Computed values

With LDA, we obtain for Lu2NS (P63/mmc) a ΔHf of -2.14 eV/atom. Calculations on TaV3O10 (P1) with r²SCAN yield a ΔHf of -2.59 eV/atom. With LAK, we obtain for MgRh3B (P63/mmc) (remark: doubtful: it includes the strain energy of another functional's geometry) a ΔHf of -0.38 eV/atom. Calculations on Al5As2Sb3 (Imm2) with r²SCAN yield a ΔHf of -0.39 eV/atom.